| Compound | System | Functional | Remark | log10 of the single-defect diffusivity in the [11$\bar{1}$] direction in cm² s⁻¹ at 300 °C |
|---|---|---|---|---|
| Si vacancy on the Si termination of C11b-phase WSi$_{2}$(112) | surface atoms displaced to the lowest-energy structure found in the as-cut cell | r2SCAN + transition-state theory with r2SCAN vibrations | this method missed its lab check on pure metals' adatoms; may depend on the cell's size; this form of the face wouldn't be stable in equilibrium | -10.7 |